Relaxed structures from a DFT study of these cases:
- an O vacancy with added 2 H near the interface of amorphous HfO2 on amorphous SiO2
- an O vacancy near the interface of amorphous HfO2 on amorphous SiO2

They can include metastable forms and reference structures, such as a clean host or a free molecule. Learned potentials proposed many of the starting structures, and made any amorphous part.

A periodic cell (H2Hf40O149Si35, charge -1, net moment 1 μB), relaxed in r2SCAN:
226
Lattice="11 0 0 0 11 0 0 0 24.3671" pbc="T T T"
O 7.024 3.694 0.06
Hf 8.017 7.349 0.148
Si 7.959 2.361 0.175
Hf 3.308 10.78 0.211
O 1.193 3.242 0.572
O 0.782 8.741 0.607
O 6.975 1.261 0.91
Hf 4.299 7.609 0.894
O 9.279 2.786 1.06
O 1.627 0.271 1.24
Hf 10.568 4.603 1.157
O 6.217 8.003 1.193
O 8.999 8.71 1.402
Hf 10.79 10.438 1.427
O 8.695 5.819 1.48
Hf 7.225 10.092 1.472
O 3.95 0.914 1.87
O 3.465 9.305 1.862
O 8.947 0.144 1.993
Hf 2.172 2.083 2.106
O 0.631 5.853 2.287
O 4.117 3.392 2.528
O 3.412 6.716 2.461
Hf 5.614 1.972 2.711
O 0.109 1.326 2.846
O 5.814 10.817 2.936
O 7.35 3.008 2.975
O 0.159 9.145 3.02
Hf 9.21 1.878 3.131
O 9.791 4.116 3.22
Hf 7.881 4.973 3.22
Hf 1.59 7.635 3.22
O 7.486 9.13 3.287
O 1.44 3.416 3.431
Hf 9.286 8.283 3.416
Hf 3.711 10.461 3.508
O 5.962 5.496 3.628
Hf 3.997 5.109 3.67
O 2.488 0.985 3.935
O 8.322 6.662 4.315
O 8.17 0.595 4.393
Hf 0.368 4.979 4.352
O 10.894 7.112 4.407
O 2.76 8.754 4.429
O 5.309 1.706 4.638
O 2.171 5.99 4.585
Hf 6.663 10.099 4.862
Hf 1.124 1.969 5.081
O 10.011 2.341 5.166
O 4.67 10.182 5.231
O 3.868 3.888 5.306
O 9.198 9.101 5.303
O 7.643 4.423 5.454
O 6.142 8.166 5.456
O 4.461 6.294 5.553
Hf 6.545 6.216 5.745
O 0.265 0.169 5.767
O 1.292 3.894 5.823
O 10.162 5.32 6.031
Hf 9.187 0.305 6.131
Hf 4.111 8.364 6.126
Hf 9.849 7.35 6.238
Hf 4.434 2.231 6.37
Hf 9.098 3.622 6.587
Hf 2.785 5.162 6.591
O 2.423 1.626 6.661
O 7.242 10.685 6.713
O 8.063 6.843 7.055
O 0.447 8.154 7.1
O 8.396 1.838 7.177
O 2.705 9.537 7.349
Hf 0.825 10.216 7.408
O 4.838 0.605 7.564
O 5.922 2.903 7.62
O 3.313 6.97 7.55
O 9.726 10.257 7.803
O 3.452 3.703 7.949
O 1.242 5.657 7.895
O 5.082 8.823 7.863
O 0.093 3.146 7.968
O 5.902 5.786 8.008
Hf 6.752 1.012 8.252
O 8.832 4.298 8.483
Hf 1.854 2.274 8.634
O 0.558 0.703 8.716
Hf 1.701 7.543 8.676
Hf 7.819 6.092 8.949
Hf 3.996 10.354 8.934
Hf 10.888 4.738 9.152
O 9.828 6.597 9.173
Hf 5.142 4.038 9.29
Hf 4.904 7.413 9.293
H 3.622 1.396 9.492
O 0.463 9.081 9.566
O 6.145 10.498 9.598
O 8.405 1.202 9.658
O 3.202 8.505 9.692
O 6.918 7.639 9.793
Hf 10.001 10.896 9.815
O 3.969 5.77 9.959
O 5.979 2.26 10.115
O 1.498 3.815 10.128
O 6.921 4.669 10.192
H 1.746 1.579 10.418
O 1.147 6.41 10.375
Hf 8.083 2.992 10.591
O 9.046 9.267 10.659
O 10.004 3.643 10.798
Hf 10.46 7.735 10.833
Hf 7.044 9.378 10.991
O 3.934 3.636 11.065
O 3.925 10.668 11.205
O 5.105 8.385 11.295
O 10.608 0.874 11.393
Hf 2.603 5.203 11.439
Hf 4.288 1.71 11.466
Hf 0.582 2.545 11.63
O 8.989 6.631 11.772
Si 4.173 9.389 12.19
O 7.374 10.907 12.186
O 7.868 2.495 12.436
O 2.502 1.756 12.544
O 0.419 7.771 12.527
O 1.136 4.35 12.751
O 7.284 8.167 12.946
O 5.496 1.592 12.975
O 3.506 6.056 13.02
O 2.835 8.964 12.975
Si 7.077 1.224 13.059
Si 8.421 6.987 13.225
O 5.237 9.742 13.406
O 0.44 2.352 13.809
Si 1.771 1.424 13.965
O 7.728 5.773 14.034
O 1.347 10.876 14.042
Si 0.112 7.37 14.058
Si 6.228 8.686 14.124
O 9.509 7.657 14.224
O 9.624 4.021 14.268
Si 0.282 4.218 14.28
Si 2.071 9.463 14.333
Si 4.33 6.115 14.399
O 0.418 5.875 14.494
O 5.411 7.353 14.498
O 7.544 0.959 14.59
O 5.018 4.646 14.611
O 1.008 8.411 14.918
O 2.787 1.844 15.111
Si 8.422 4.731 15.082
O 7.17 9.41 15.23
O 3.179 9.701 15.477
O 7.207 3.829 15.721
Si 7.815 10.853 15.712
O 0.746 3.85 15.829
O 3.482 6.364 15.781
Si 5.598 3.922 15.952
O 9.383 10.9 16.173
O 4.977 2.454 16.289
O 9.101 5.494 16.344
Si 3.455 1.974 16.569
O 0.433 1.417 16.907
Si 3.434 10.017 17.026
O 7.085 0.23 17.1
Si 0.954 2.97 17.147
O 5.054 4.81 17.217
Si 4.17 6.178 17.242
O 4.985 9.788 17.276
O 3.255 0.583 17.353
Si 10.102 0.64 17.437
O 2.557 3.011 17.43
O 5.263 7.311 17.598
Si 8.948 5.713 17.926
O 2.547 9.051 17.957
Si 6.235 10.314 18.096
O 9.211 1.794 18.18
O 7.622 6.519 18.233
O 3.033 6.413 18.378
O 0.195 3.466 18.502
O 10.209 6.542 18.496
O 6.997 8.983 18.614
O 10.409 10.557 18.61
O 8.738 4.315 18.7
Si 6.447 7.464 18.678
Si 9.703 3.085 19.038
Si 2.629 7.854 19.047
O 5.893 0.204 19.394
O 1.203 7.692 19.727
Si 10.675 7.237 19.873
Si 9.854 10.191 20.096
O 5.956 7.053 20.17
O 3.696 8.329 20.187
O 9.829 8.581 20.222
O 8.362 10.759 20.332
Si 6.935 0.462 20.597
O 9.605 2.827 20.648
O 7.123 2.047 20.758
O 10.508 6.17 21.09
Si 4.728 7.501 21.13
O 10.81 10.885 21.208
Si 8.281 2.808 21.595
O 3.89 6.241 21.696
O 6.269 10.882 21.938
O 7.74 4.285 21.957
O 5.366 8.436 22.307
O 0.922 1.865 22.606
Si 0.359 0.325 22.66
O 5.16 4.205 22.682
Si 10.647 6.569 22.663
O 1.004 7.513 22.655
O 2.544 4.102 22.775
Si 3.833 5.12 22.883
O 8.474 2.02 23.017
Si 6.114 9.702 23
O 1.668 10.283 22.955
Si 6.658 4.617 23.131
O 9.389 7.427 23.131
Si 1.938 2.779 23.506
O 6.763 6.151 23.531
Si 1.549 8.695 23.581
O 10.753 5.319 23.698
O 3.153 8.636 23.849
O 7.494 9.338 23.765
O 10.392 0.033 23.889
O 3.098 1.768 24.012
O 3.89 5.92 24.276
O 5.264 10.278 24.272

A periodic cell (H2Hf40O149Si35, charge -3, net moment 1 μB), relaxed in r2SCAN:
226
Lattice="11 0 0 0 11 0 0 0 24.3671" pbc="T T T"
O 7.028 3.675 0.041
Si 7.968 2.345 0.175
Hf 8.034 7.31 0.204
Hf 3.324 10.798 0.18
O 1.275 3.203 0.556
O 0.784 8.752 0.596
O 6.976 1.237 0.872
Hf 4.301 7.617 0.892
O 9.296 2.764 1.038
O 1.626 0.308 1.155
Hf 10.532 4.606 1.175
O 6.227 8.001 1.201
O 8.758 5.776 1.436
O 8.999 8.697 1.419
Hf 10.803 10.462 1.424
Hf 7.235 10.092 1.477
O 3.931 0.929 1.837
O 3.477 9.311 1.833
O 8.951 0.147 1.99
Hf 2.15 2.082 2.145
O 0.624 5.848 2.293
O 3.387 6.721 2.426
O 4.095 3.373 2.539
Hf 5.605 1.978 2.712
O 0.114 1.284 2.807
O 7.364 2.963 2.942
O 5.798 10.834 2.916
O 0.187 9.176 3.013
Hf 9.229 1.874 3.159
O 9.835 4.068 3.208
Hf 1.589 7.626 3.225
Hf 7.891 4.931 3.317
O 7.511 9.198 3.309
O 1.429 3.396 3.452
O 5.936 5.516 3.467
Hf 9.31 8.347 3.455
Hf 3.699 10.446 3.501
Hf 4.004 5.131 3.66
O 2.471 0.957 3.94
O 8.348 6.735 4.298
O 8.219 0.601 4.431
Hf 0.362 4.986 4.363
O 10.905 7.14 4.426
O 2.794 8.74 4.391
O 5.36 1.712 4.649
O 2.17 5.999 4.569
Hf 6.639 10.171 4.87
Hf 1.151 1.968 5.136
O 10.055 2.335 5.166
O 4.636 10.224 5.234
O 3.9 3.887 5.294
O 9.237 9.134 5.348
O 7.71 4.371 5.42
O 6.142 8.244 5.397
O 4.482 6.309 5.486
Hf 6.627 6.256 5.547
O 1.323 3.919 5.814
O 0.315 0.196 5.912
O 10.166 5.34 6.04
Hf 4.16 8.354 6.116
Hf 9.24 0.248 6.186
Hf 9.866 7.368 6.279
Hf 4.482 2.27 6.386
Hf 9.163 3.582 6.631
Hf 2.822 5.157 6.579
O 2.481 1.677 6.656
O 7.233 10.688 6.729
O 8.04 6.815 7.032
O 0.451 8.176 7.147
O 8.424 1.811 7.196
O 2.697 9.464 7.325
O 4.833 0.621 7.574
O 3.37 6.943 7.558
Hf 0.876 10.292 7.635
O 5.957 2.906 7.658
O 0.053 3.222 7.868
O 3.49 3.736 7.946
O 1.274 5.659 7.889
O 5.088 8.834 7.862
O 9.695 10.221 7.881
O 5.855 5.763 8.144
Hf 6.752 0.999 8.259
O 8.801 4.285 8.517
Hf 1.887 2.157 8.645
Hf 1.734 7.535 8.634
O 0.282 0.925 8.734
Hf 7.791 6.076 8.925
Hf 3.88 10.37 8.876
Hf 10.901 4.718 9.124
O 9.823 6.596 9.154
Hf 5.122 4.069 9.314
Hf 4.913 7.418 9.277
H 3.649 1.473 9.481
O 0.486 9.122 9.591
O 6.158 10.504 9.608
O 8.349 1.231 9.704
O 3.206 8.508 9.695
O 6.929 7.643 9.797
Hf 9.919 10.941 9.863
O 3.938 5.796 10.004
O 1.493 3.759 10.118
O 5.95 2.28 10.162
O 6.918 4.687 10.256
H 1.772 1.467 10.44
O 1.141 6.403 10.357
Hf 8.069 3.033 10.609
O 9.03 9.249 10.68
O 10.011 3.615 10.793
Hf 10.463 7.74 10.792
Hf 7.025 9.377 10.973
O 3.913 3.654 11.113
O 3.927 10.685 11.194
O 5.105 8.385 11.31
Hf 4.292 1.724 11.449
Hf 2.572 5.201 11.422
O 10.589 0.842 11.476
Hf 0.587 2.504 11.608
O 9.009 6.627 11.785
Si 4.168 9.406 12.17
O 7.372 10.895 12.21
O 7.854 2.503 12.458
O 0.42 7.765 12.508
O 2.496 1.748 12.564
O 1.105 4.323 12.744
O 5.479 1.584 12.987
O 3.46 6.057 13.036
O 7.278 8.16 12.957
O 2.827 8.986 12.964
Si 7.061 1.224 13.055
Si 8.428 6.995 13.221
O 5.216 9.744 13.415
O 0.426 2.345 13.833
Si 1.759 1.422 13.97
O 7.733 5.784 14.045
Si 0.112 7.358 14.031
Si 6.212 8.683 14.113
O 1.333 10.873 14.079
O 9.514 7.666 14.226
O 9.607 3.999 14.285
Si 0.269 4.194 14.261
Si 2.066 9.458 14.325
Si 4.304 6.118 14.393
O 0.392 5.859 14.476
O 5.39 7.351 14.5
O 7.517 0.966 14.601
O 5 4.651 14.618
O 1.018 8.386 14.903
O 2.773 1.844 15.124
Si 8.418 4.732 15.084
O 7.145 9.406 15.236
O 3.17 9.688 15.482
O 7.194 3.844 15.734
Si 7.792 10.85 15.706
O 0.74 3.858 15.829
O 3.466 6.363 15.787
Si 5.585 3.927 15.952
O 9.362 10.899 16.169
O 4.965 2.459 16.301
O 9.104 5.49 16.349
Si 3.443 1.975 16.573
O 0.418 1.418 16.904
Si 3.422 10.014 17.026
O 7.073 0.225 17.105
Si 0.942 2.972 17.138
O 5.04 4.811 17.224
Si 4.162 6.181 17.24
O 4.97 9.786 17.293
O 3.246 0.581 17.357
Si 10.085 0.642 17.427
O 2.543 3.006 17.441
O 5.261 7.311 17.585
Si 8.948 5.716 17.926
O 2.533 9.054 17.964
Si 6.223 10.315 18.105
O 9.197 1.798 18.17
O 7.623 6.529 18.22
O 3.031 6.418 18.382
O 0.18 3.468 18.494
O 10.207 6.542 18.506
O 6.984 8.982 18.62
O 10.399 10.558 18.596
O 8.726 4.319 18.701
Si 6.439 7.461 18.671
Si 9.691 3.086 19.033
Si 2.626 7.857 19.055
O 5.883 0.206 19.4
O 1.2 7.69 19.732
Si 10.671 7.236 19.888
Si 9.851 10.197 20.089
O 5.946 7.033 20.153
O 3.702 8.332 20.182
O 9.826 8.585 20.214
O 8.355 10.759 20.305
Si 6.933 0.461 20.602
O 9.599 2.825 20.638
O 7.123 2.047 20.75
O 10.501 6.169 21.095
Si 4.73 7.495 21.129
O 10.801 10.9 21.19
Si 8.279 2.808 21.598
O 3.886 6.234 21.675
O 7.742 4.287 21.947
O 6.286 10.868 21.939
O 5.388 8.43 22.283
O 0.911 1.859 22.596
Si 0.355 0.319 22.655
O 2.56 4.087 22.744
O 5.171 4.213 22.662
Si 10.653 6.544 22.683
O 0.999 7.506 22.652
Si 3.835 5.114 22.872
O 1.653 10.264 22.915
O 8.477 2.011 23.004
Si 6.141 9.683 23.007
Si 6.665 4.62 23.134
O 9.389 7.387 23.155
Si 1.979 2.745 23.478
O 6.764 6.151 23.534
Si 1.551 8.693 23.573
O 10.793 5.278 23.68
O 3.172 1.704 23.821
O 3.157 8.631 23.821
O 7.516 9.32 23.761
O 10.374 0.015 23.868
O 3.892 5.925 24.253
O 5.276 10.251 24.262

A periodic cell (H2Hf40O149Si35, net moment 2 μB), relaxed in r2SCAN:
226
Lattice="11 0 0 0 11 0 0 0 24.3671" pbc="T T T"
O 7.066 3.649 0.142
Si 8.048 2.342 0.238
Hf 8.063 7.35 0.223
Hf 3.361 10.793 0.177
O 1.298 3.272 0.552
Hf 4.391 7.623 0.813
O 0.949 8.722 0.777
O 7.055 1.224 0.933
O 9.367 2.741 1.139
Hf 10.64 4.555 1.175
O 1.695 0.367 1.291
O 6.289 8.07 1.272
O 8.767 5.726 1.41
O 9.018 8.649 1.527
Hf 7.285 10.07 1.534
Hf 10.892 10.495 1.551
O 4.053 0.931 1.816
O 3.573 9.338 1.77
O 9.006 0.123 2.07
Hf 2.361 2.193 2.075
O 0.625 5.881 2.275
O 3.448 6.744 2.342
O 4.165 3.398 2.477
Hf 5.687 1.962 2.664
O 5.861 10.841 2.941
O 7.39 2.999 2.956
O 0.09 1.158 3.097
Hf 7.935 4.958 3.117
Hf 1.582 7.608 3.089
O 0.195 9.174 3.112
Hf 9.231 1.855 3.224
O 1.402 3.404 3.338
O 9.801 4.099 3.293
O 7.56 9.239 3.438
Hf 3.739 10.467 3.423
O 6.016 5.568 3.487
Hf 4.052 5.174 3.586
Hf 9.334 8.374 3.567
O 2.571 1.028 3.886
O 8.327 6.679 4.226
O 2.82 8.735 4.287
Hf 0.423 4.969 4.377
O 2.251 5.968 4.431
O 8.229 0.59 4.519
O 10.927 7.094 4.457
O 5.461 1.731 4.63
Hf 6.635 10.234 4.933
Hf 1.084 1.858 5.032
O 3.883 3.948 5.218
O 4.626 10.261 5.198
O 9.971 2.292 5.25
O 7.54 4.432 5.371
O 4.521 6.354 5.424
O 6.137 8.275 5.421
Hf 6.586 6.327 5.523
O 9.35 9.085 5.544
O 1.301 3.743 5.789
Hf 4.087 8.375 5.978
O 10.127 5.203 6.069
O 0.315 0.201 6.195
Hf 9.242 0.308 6.261
Hf 4.504 2.356 6.264
Hf 10 7.242 6.309
Hf 2.678 5.229 6.437
O 2.55 1.648 6.527
Hf 8.919 3.634 6.517
H 2.816 10.724 6.54
O 7.281 10.664 6.823
O 8.056 6.802 6.956
O 2.717 9.861 6.989
O 8.33 1.848 7.173
O 0.552 8.061 7.25
O 3.134 7.065 7.371
O 4.792 0.772 7.592
O 5.939 3.057 7.59
O 4.982 8.92 7.752
O 3.415 3.717 7.914
Hf 0.729 10.039 7.889
O 1.225 5.415 7.995
O 5.741 5.864 8.044
O 0.072 2.875 8.12
Hf 6.699 1.123 8.242
O 9.824 10.66 8.289
Hf 1.942 2.293 8.416
O 8.729 4.258 8.496
Hf 7.722 6.143 8.834
O 1.886 0.338 8.898
Hf 1.692 7.22 8.87
Hf 4.016 10.371 8.9
O 9.743 6.513 9.145
Hf 5.032 4.15 9.182
Hf 10.798 4.585 9.182
Hf 4.785 7.506 9.182
O 3.018 8.628 9.449
H 3.582 1.7 9.597
O 0.435 8.805 9.625
O 6.2 10.627 9.612
O 8.271 1.536 9.662
O 6.833 7.708 9.701
O 3.509 5.964 9.861
O 5.894 2.407 10.073
O 6.764 4.87 10.194
Hf 9.358 10.996 10.239
O 1.443 3.517 10.273
O 0.897 6.135 10.512
Hf 7.918 3.259 10.589
O 8.857 9.069 10.671
O 9.878 3.752 10.887
Hf 10.33 7.625 10.86
Hf 6.794 9.269 10.976
O 10.835 0.854 11.053
O 4.015 3.795 11.08
O 3.922 10.689 11.163
O 4.903 8.231 11.277
Hf 4.3 1.816 11.422
Hf 2.515 5.107 11.466
Hf 0.31 2.613 11.799
O 8.974 6.499 11.927
O 7.754 10.978 11.87
Si 4.119 9.379 12.119
O 2.417 1.875 12.329
O 7.933 2.544 12.409
O 0.357 7.911 12.517
O 5.63 1.437 12.788
Si 7.228 1.168 12.881
O 0.98 4.335 12.936
O 7.247 8.15 12.918
O 3.359 5.976 13.041
O 2.915 8.862 13.031
O 5.37 9.775 13.158
Si 8.396 7.023 13.312
O 0.301 1.942 13.694
Si 1.831 1.482 13.827
Si 0.061 7.626 14.065
Si 6.164 8.665 14.064
O 1.891 10.927 14.116
O 7.67 5.915 14.236
O 9.589 4.19 14.253
O 9.454 7.83 14.25
O 7.653 0.785 14.393
Si 0.189 4.574 14.382
Si 4.241 6.103 14.373
O 5.258 7.39 14.356
Si 2.28 9.422 14.422
O 5.019 4.686 14.599
O 0.403 6.154 14.601
O 2.771 2.245 14.879
O 0.972 8.643 14.925
Si 8.376 4.784 15.169
O 7.035 9.36 15.229
O 3.397 9.374 15.592
O 7.178 3.831 15.743
Si 7.681 10.822 15.671
O 0.653 3.894 15.773
O 3.436 6.363 15.772
Si 5.565 3.981 15.966
O 4.888 2.539 16.283
O 9.164 10.86 16.344
Si 3.342 2.076 16.383
O 9.135 5.434 16.438
O 6.709 0.334 16.849
O 0.236 1.474 16.844
O 3.062 0.583 16.905
Si 0.82 2.993 17.097
Si 3.34 10.015 17.083
O 5.073 4.913 17.217
Si 4.211 6.301 17.204
O 2.423 2.983 17.364
O 5.336 7.453 17.386
Si 9.976 0.675 17.503
O 4.726 9.932 17.836
Si 8.926 5.754 18.001
O 2.346 9.149 18.017
Si 6.174 10.499 18.115
O 7.652 6.672 18.17
O 9.089 1.827 18.265
O 0.073 3.526 18.438
O 3.137 6.579 18.379
O 7.05 9.17 18.441
Si 6.47 7.653 18.528
O 10.213 6.537 18.563
O 10.429 10.646 18.673
O 8.634 4.382 18.803
Si 9.621 3.141 19.076
Si 2.605 7.952 19.097
O 6.094 0.458 19.384
O 1.222 7.636 19.802
Si 10.684 7.239 19.934
O 5.932 7.267 20.007
O 9.86 8.606 20.242
Si 9.912 10.219 20.159
O 3.642 8.433 20.261
O 8.444 10.814 20.43
Si 7.043 0.559 20.669
O 9.658 2.909 20.691
O 7.199 2.134 20.919
O 10.51 6.176 21.147
Si 4.756 7.574 21.084
O 10.88 10.86 21.287
O 4.02 6.23 21.608
Si 8.383 2.894 21.704
O 6.311 10.874 21.919
O 7.847 4.363 22.109
O 5.458 8.417 22.302
Si 0.388 0.318 22.747
O 0.953 1.854 22.651
O 2.612 4.098 22.701
O 5.233 4.203 22.711
Si 10.662 6.547 22.721
Si 3.898 5.13 22.819
O 0.989 7.527 22.756
Si 6.189 9.703 22.997
O 8.619 2.063 23.093
O 1.69 10.276 23.059
Si 6.699 4.623 23.244
O 9.397 7.395 23.185
Si 2.01 2.794 23.474
O 10.804 5.276 23.718
O 6.725 6.143 23.716
Si 1.6 8.677 23.672
O 3.215 8.624 23.797
O 7.552 9.345 23.799
O 10.439 0.004 23.988
O 3.176 1.792 23.985
O 3.894 5.945 24.2
O 5.297 10.283 24.23

A periodic cell (H2Hf40O149Si35), relaxed in r2SCAN:
226
Lattice="11 0 0 0 11 0 0 0 24.3671" pbc="T T T"
O 7.051 3.725 0.062
Hf 8.059 7.377 0.141
Si 7.991 2.398 0.178
Hf 3.362 10.783 0.223
O 1.219 3.285 0.554
O 0.901 8.744 0.663
O 7.016 1.295 0.926
Hf 4.362 7.615 0.888
O 9.309 2.822 1.07
Hf 10.604 4.614 1.145
O 6.271 8.029 1.19
O 1.689 0.299 1.269
O 9.081 8.744 1.369
Hf 7.275 10.118 1.444
Hf 10.852 10.464 1.422
O 8.723 5.872 1.506
O 9.005 0.173 1.95
O 4.034 0.924 1.868
O 3.534 9.336 1.855
Hf 2.279 2.137 2.049
O 0.658 5.891 2.262
O 4.159 3.413 2.518
O 3.446 6.741 2.455
Hf 5.662 1.991 2.719
O 0.148 1.351 2.887
O 7.38 3.044 2.983
O 0.187 9.188 3.031
O 5.864 10.817 2.967
Hf 9.23 1.897 3.094
O 9.815 4.141 3.218
Hf 7.904 5.01 3.224
Hf 1.61 7.672 3.167
O 7.542 9.112 3.228
O 1.491 3.461 3.378
Hf 9.338 8.28 3.363
Hf 3.771 10.486 3.503
O 5.977 5.515 3.647
Hf 4.007 5.139 3.659
O 2.559 1.024 3.898
O 8.187 0.591 4.331
Hf 0.389 5.011 4.301
O 8.375 6.677 4.335
O 10.927 7.138 4.374
O 2.785 8.793 4.389
O 5.311 1.755 4.644
O 2.185 6.01 4.566
Hf 6.737 10.025 4.822
Hf 1.122 1.965 4.967
O 10.016 2.31 5.132
O 3.811 3.913 5.283
O 9.2 9.127 5.272
O 4.726 10.191 5.271
O 6.121 8.124 5.357
O 7.655 4.436 5.459
O 4.458 6.253 5.595
O 0.329 0.154 5.724
O 1.239 3.876 5.795
Hf 6.526 6.208 5.76
Hf 9.241 0.332 6.037
O 10.189 5.336 6.001
Hf 4.058 8.31 6.101
Hf 9.815 7.335 6.183
Hf 4.412 2.335 6.33
O 2.425 1.664 6.612
Hf 9.134 3.635 6.55
Hf 2.696 5.167 6.585
H 4.797 10.902 6.612
O 7.294 10.673 6.658
O 8.416 1.85 7.085
O 8.053 6.856 7.057
O 0.41 8.079 7.136
O 2.796 9.669 7.297
Hf 0.878 10.104 7.318
O 4.842 0.526 7.399
O 3.024 7.027 7.386
O 5.868 2.874 7.641
O 5.094 8.651 7.791
O 9.816 10.399 7.773
O 3.406 3.682 7.934
O 0.01 3.034 7.988
O 1.214 5.471 8.037
O 5.86 5.734 8.009
Hf 6.831 1.034 8.158
Hf 1.765 2.272 8.477
O 8.822 4.257 8.454
O 0.979 0.478 8.801
Hf 1.6 7.391 8.812
Hf 7.767 6.021 8.913
Hf 4.199 10.084 9.023
Hf 5.069 4.042 9.296
Hf 10.797 4.641 9.274
O 9.773 6.491 9.265
Hf 4.92 7.396 9.415
O 6.259 10.594 9.429
H 3.42 1.27 9.514
O 8.438 1.221 9.591
O 0.362 8.952 9.581
O 3.108 8.412 9.665
Hf 9.998 10.774 9.767
O 3.778 5.726 9.94
O 6.945 7.537 9.866
O 5.896 2.208 10.112
O 6.861 4.616 10.179
O 1.38 3.484 10.254
O 1.016 6.23 10.511
Hf 7.95 2.909 10.617
O 8.944 9.274 10.644
O 9.828 3.674 10.903
Hf 10.297 7.708 10.902
Hf 6.812 9.325 10.893
O 3.932 3.576 11.047
O 10.729 0.853 11.198
O 4.084 10.515 11.249
Hf 4.284 1.637 11.462
Hf 2.572 5.067 11.471
O 5.043 8.094 11.539
Hf 0.276 2.567 11.871
O 8.948 6.604 11.93
O 7.141 10.901 12.08
O 2.373 1.742 12.304
Si 4.18 9.232 12.29
O 7.824 2.405 12.468
O 0.287 7.959 12.562
O 1.032 4.312 12.936
O 5.401 1.623 13.033
O 3.453 5.902 13.03
O 7.248 8.216 13.018
O 2.835 8.756 13.033
Si 6.964 1.149 13.059
Si 8.355 7.048 13.344
O 5.16 9.726 13.522
Si 1.845 1.413 13.844
O 0.333 1.944 13.773
Si 0.022 7.606 14.108
O 1.879 10.863 14.143
O 7.682 5.839 14.18
Si 6.158 8.645 14.19
O 9.637 4.148 14.252
O 9.426 7.764 14.338
Si 0.237 4.547 14.386
Si 4.307 6.03 14.392
Si 2.244 9.347 14.432
O 5.35 7.285 14.467
O 7.478 0.827 14.554
O 5.055 4.599 14.609
O 0.432 6.13 14.575
O 2.822 2.181 14.858
O 0.923 8.616 14.976
Si 8.403 4.748 15.143
O 7.045 9.334 15.363
O 3.351 9.268 15.602
O 7.226 3.792 15.755
O 0.709 3.896 15.788
O 3.452 6.269 15.77
Si 7.676 10.805 15.765
Si 5.609 3.907 15.973
O 4.953 2.451 16.282
O 9.221 10.874 16.284
Si 3.399 2.011 16.36
O 9.144 5.439 16.405
O 0.303 1.452 16.834
O 3.093 0.527 16.891
O 6.839 0.288 17.055
Si 0.895 2.966 17.09
Si 3.349 9.956 17.059
O 5.084 4.828 17.225
Si 4.21 6.21 17.21
O 2.498 2.941 17.341
O 5.331 7.357 17.447
Si 10.021 0.663 17.46
O 4.767 9.848 17.741
Si 8.957 5.729 17.974
O 2.353 9.124 18.021
O 9.156 1.818 18.238
O 7.656 6.59 18.212
Si 6.171 10.394 18.2
O 0.165 3.491 18.448
O 3.112 6.515 18.365
O 10.232 6.547 18.52
Si 6.459 7.541 18.591
O 7.019 9.062 18.568
O 10.422 10.61 18.63
O 8.721 4.354 18.783
Si 9.7 3.115 19.058
Si 2.611 7.907 19.068
O 5.982 0.303 19.5
O 1.236 7.615 19.8
Si 10.692 7.237 19.898
O 5.92 7.125 20.067
Si 9.912 10.213 20.12
O 3.669 8.409 20.206
O 9.876 8.602 20.228
O 8.437 10.79 20.426
Si 7.036 0.544 20.678
O 9.704 2.875 20.677
O 7.226 2.13 20.796
O 10.502 6.177 21.116
Si 4.745 7.575 21.088
O 10.917 10.879 21.209
Si 8.386 2.877 21.629
O 3.949 6.306 21.702
O 6.353 0.002 22.028
O 7.847 4.352 22
O 5.437 8.517 22.237
O 1.019 1.869 22.6
O 5.226 4.247 22.64
Si 0.447 0.333 22.657
Si 10.672 6.594 22.673
O 1.042 7.52 22.689
O 2.611 4.132 22.765
Si 3.898 5.159 22.861
O 8.556 2.065 23.043
Si 6.168 9.751 22.995
O 1.749 10.288 22.989
Si 6.711 4.658 23.127
O 9.435 7.478 23.139
Si 1.994 2.82 23.502
O 6.794 6.191 23.538
Si 1.622 8.69 23.603
O 10.759 5.337 23.703
O 3.231 8.631 23.843
O 7.541 9.366 23.767
O 10.474 0.042 23.884
O 3.135 1.834 24.108
O 3.957 5.925 24.277
O 5.317 10.292 24.287
